Crystal & System & Functional & Remark & Result \\
\hline
α-cristobalite SiO2(101) with 4.9 single silanols per nm² & band of the antisymmetric Hf-Cl stretch of Cl bonded to Hf (mixed with the torsion of OH bonded to Si; one mode per cell) at the reacting site before the step O-HfCl3* + N2H4 → O-HfCl2(NHNH2)* + HCl (earlier: HfCl4 binds at O-H and loses Cl as HCl), 1.6 nm² cell & PBEsol & not checked against measurements; less sure, as it couples to atoms that were held; rough, from few k-points & in-plane IR intensity per cell (x + y) 230 km/mol \\
otherwise clean Si(001)-(2×1) surface & band of the symmetric Si-H stretch of SiH2 bonded to Ge and Si (one mode per cell) at the reacting site before the step SiH2* → SiH* + H* (bridging neighbouring atoms of two dimers in one row (Si and Ge)), simulation cell of 2.4 nm² & r2SCAN+rVV10 & not checked against measurements; this method's intensities are noisy on Si and Ge, and weak ones by twofold or more & absolute IR intensity A per cell (E-field perpendicular to the surface) 30 km/mol \\
otherwise H-covered Ge(001)-2×1, with its top layer of Si & band of the Si-Cl stretch of Cl bonded to Si (one mode per cell) at the reacting site before the step Cl* + H* → HCl(g) (with both atoms from the first of two neighbouring top atoms that aren't dimerised (SiH-Cl and SiH-H); each site atom also has an outer H), 2.6 nm² cell & rev-vdW-DF2 & not checked against measurements & absolute IR intensity A per cell (E-field perpendicular to the surface) 23 km/mol \\
hydroxylated MgO(111), with 13.1 bridging OH per nm² & band of the umbrella of CH3 bonded to Si (3 modes per cell) at the reacting site after the step O-H* + SiMe3(NMe2) → O-SiMe3* + HNMe2, simulation cell of 0.9 nm² & PBEsol & not checked against measurements; the product may have lower forms; rough, from few k-points & in-plane IR intensity per cell (x + y) 100 km/mol \\